CaIr3Si7 in R-3c, dilute Ga solute by r2SCAN meta-GGA (remark: it replaces Si) -> solution energy E_sol at solute saturation 0.42 eV, volume change ΔV 3.0 Å³ per solute atom